lithium sodium silver iodide LiNa$_{2}$AgI$_{4}$ in I$\bar{4}$2m
functional: MS-B86bl
m$_{h}$* (harmonic average over directions): 2.643 mₑ

BeZn3S4 in I-42m
functional: PBEsol+D3
m$_{h}$* (harmonic average over directions): 0.411 mₑ

Zn2CdTeO6 in R3
functional: HSE06
remark: doubtful
m$_{h}$* (harmonic average over directions): 1.960 mₑ

ordered Ag$_{2}$Te$_{0.5}$Se$_{0.5}$ in P4mm
functional: SCAN+rVV10
m$_{h}$* (harmonic average over directions): 0.315 mₑ

ZnSiN$_{2}$ in R3m
functional: LDA
m$_{h}$* (harmonic average over directions): 0.704 mₑ
polycrystalline shear modulus in the Voigt-Reuss-Hill approximation: 93.64 GPa
Hill-averaged Young's modulus: 242.6 GPa
c$_{11}$: 345.2 GPa
c$_{12}$: 130.2 GPa

Cs$_{2}$Sn$_{2}$Br$_{3}$Cl$_{2}$I in Amm2
functional: HSE06
m$_{h}$* (harmonic average over directions): 0.145 mₑ

indium gallium aluminum arsenide InGa$_{2}$Al$_{2}$As$_{5}$ in Cm
functional: r²SCAN
m$_{h}$* (harmonic average over directions): 0.194 mₑ

Pb7Se5Te2 in R-3m
functional: TASK
m$_{h}$* (harmonic average over directions): 0.238 mₑ